Q: What does transition-state theory on optB88-vdW//r2SCAN+rVV10 (no better than guessing on published processes) give for the initial uptake of bis(ethylcyclopentadienyl)ruthenium after the inhibitor bis(dimethylamino)dimethylsilane (100 Pa; a layer with a one-molecule gap in each cell wherever it stays, which leaves SiOCH with none) on TiN(111), with a full layer of O in the places of the next N, and H on one O in three versus methylated amorphous SiO2 (a model of SiOCH), with 2.8 Si-CH3 and 1.4 OH per nm² (at 10 Pa precursor) (remark: r2SCAN+rVV10 missed its lab check on sticking probabilities; first steps on ideal surfaces, not a film's selectivity; one patch of a glass that a learned potential made; the slab may have a lower form; this approach missed its lab check on selectivity; uptake on SiOCH may be too high; uptake on oxidised TiN is rough)?
A: The log10 of the uptake rate on oxidised TiN over that on SiOCH (250 °C) is 3.9 and the log10 of the uptake rate on oxidised TiN over that on SiOCH (350 °C) is 2.5.